DFT results

Q: What does r2SCAN meta-GGA give for Bi₉Ga₈IrO₃₆Sc₆ (No. 3)?
A: The volume per atom is 14.6 Å^3/atom.

Q: What does RPBE give for BPd₆ (No. 31)?
A: The energy of oxygen adsorption with the revised Perdew–Burke–Ernzerhof (RPBE) functional is 0.38 eV, the RPBE adsorption energy of CO is -1.65 eV and the relative adsorption energy Ead(O) − Ead(CO) at the RPBE level is 2.02 eV.